DFT results

compound; case; method; Si–N(leaving group) distance [Å]
third intermediate in the aqueous cleavage of the Si-N bond of Si(OSiH3)(NH2)2-NHSiH3 (a cluster model of silicon oxynitride) by acid hydrolysis with H3O⁺; "3 further explicit waters, etchant at 1 mol/L, associative path; at this point: adduct"; B3LYP-D4/C-PCM; 1.724